Calculations on a Zn atom (bonded to 4 O; to 5 O without the defect; 3.33 Å from the defect) at interstitial H (charge +1; as a hydroxyl; nearest metals Ga at 2.3 Å, Ga at 2.7 Å, In at 2.8 Å, Zn at 2.9 Å and In at 3.0 Å) in amorphous InGaZnO₄ quenched at 3 K/ps with DFT (r2SCAN) (remark: not checked against measurements; a learned potential made the glass; includes a lasting rearrangement of the glass; without the cell's charged background, about 0.2 eV higher per unit of positive charge; with the core hole its sign may differ) yield an initial-state Zn 1s core-level shift (CLS) from the mean Zn binding energy in the defect-free film of -0.24 eV and a change in the atom's initial-state Zn 1s binding energy on introducing the defect of -0.23 eV.